Computed values

PET-OMat-S (machine-learned potential) predicts that rock-salt lead telluride ((001) in-plane biaxial strain of +2.25%) has a strain-induced change in total energy of 10.41 meV per atom and a ⟨σ∥⟩ (tension positive) of 1.969 GPa.
PET-MAD-S 1.6+D3(BJ) (machine-learned potential) predicts that 2H-MoSSe (space group P63mc) (-1% biaxial strain in the (0001) plane) has a strain-induced change in total energy of 2.846 meV per atom and a ⟨σ∥⟩ (tension positive) of -2.478 GPa.